First-principles data

YPdAgIn [F-43m]; DFT-r2SCAN; enthalpy of formation: -0.62 eV/atom
ordered Sn0.25Ge0.75Br2 [R-3m]; r2SCAN+rVV10; m_e* (DOS): 0.53 m0; effective density of states in the conduction band at 300 K: 9.7e+18 cm⁻³; energy of the next conduction band above the lowest one: 0.85 eV; m_h*: 2.3 m0; hole DOS mass m_dh: 7.5 m0; VB effective density of states at 300 K: 5.2e+20 cm⁻³
NaHg5 [Cmmm]; DFT-r2SCAN; atomic volume: 25.1 Å³ per atom
C11H12F6 [P-1]; r2SCAN+rVV10 shifted to the HSE06 gap; RI (long-wavelength limit): 1.59; ε_inf: 2.51; RI at 589 nm: 1.60; birefringence in the long-wavelength limit: 0.144; optical birefringence at 589 nm: 0.159; Abbe number (ν_d): 42